TiIr2In (space group I4/mmm, no. 139), neutral Ti_Ir defect, simulation box of 32 atoms by r2SCAN -> mean outward shift of the defect site's first shell of neighbours 0.027 Å, largest shift of a host atom 0.103 Å
barium silicide (space group R-3m, no. 166) by BLYP -> density of states within about 0.4 eV of the Fermi level 0.331 states/eV per atom
Mn2SeSO8 (space group Amm2, no. 38) by r2SCAN -> mean electron mass 0.54 electron masses
CoPtIr2Ge2Si6 (space group Pm, no. 6) by r2SCAN+rVV10 -> energy of formation -0.38 eV per atom
CrMoAs2 (space group Pmc21, no. 26) by SCAN+rVV10 -> computed band gap 0.00 eV
Sc5SbBi4 (space group Immm, no. 71) by r2SCAN -> lattice constant a 4.230 Å, lattice constant b 5.985 Å, lattice constant c 21.17 Å
Ti2Pt9Pd (space group P4/mmm, no. 123) by r2SCAN -> density of states within about 0.4 eV of the Fermi level 0.735 states/eV per atom
Y2CoIn8 (space group Cmmm, no. 65), Lu_Y defect, 1/6 substitution by HISS -> density of states within about 0.4 eV of the Fermi level 0.311 states/eV per atom
FeCo2PdNi4 (space group P-4m2, no. 115), neutral Fe_Ni defect (next to 4 Co, 4 Ni and 4 Pd), simulation box of 32 atoms by r2SCAN -> mean outward shift of the defect site's first shell of neighbours 0.010 Å, largest shift of a host atom 0.021 Å
CrRh3 (space group Pm-3m), (111) surface, 4.3 Å film by PBEsol+SOC (remark: doubtful) -> net moment 0.39 μB per atom
Pd3Sb2 (space group Ibam, no. 72), (010) surface plane, film 5.4 angstroms in thickness by r2SCAN -> mean distance to the nearest neighbour 2.619 Å, distance between the film's outermost nuclei 3.174 Å, shortest distance between two atoms 2.611 Å
Sc5RuAl4 (space group P4/mmm, no. 123) by optPBE-vdW -> density of states within about 0.2 eV of the Fermi level 0.390 states/eV per atom
TaCrP (space group P-62m, no. 189) by PET-OMat-S (machine-learned potential) -> elastic constant C44 141.2 GPa, Poisson's ratio (Hill average) 0.276, longitudinal speed of sound in a polycrystal 6.127 km/s, transverse speed of sound in a polycrystal 3.410 km/s, elastic Debye temperature 477.8 K
Ca2ZnN2 (space group I4/mmm, no. 139), (100) surface plane, film 7.1 angstroms in thickness by LDA -> work function 2.58 eV
Ag2VAsO6 (space group P-1, no. 2), Hf_V defect, 1/4 substitution by r2SCAN -> lattice constant a 6.331 Å, lattice constant b 6.544 Å, lattice constant c 7.236 Å, mean distance from the doped site to its 4 nearest neighbours 2.022 Å, change in volume per atom 3.422 %
TaW3S4Se4 (space group Cm, no. 8), As_Se defect (site 4 of 4), 1/8 substitution by HSE06+D3(BJ) -> density of states within about 0.4 eV of the Fermi level 0.194 states/eV per atom